DFT results

[r²SCAN+D3(BJ)] NbWSe4 (Pm): lattice constant a = 5.859 Å, lattice constant b = 3.384 Å, lattice constant c = 6.676 Å, density = 7.782 g/cm³, mean distance to the nearest neighbour = 2.541 Å, mean distance from W to its 6 nearest neighbours = 2.542 Å
[HISS+SOC] TiRhPtCu (P-1): theoretical band gap = 0.0 eV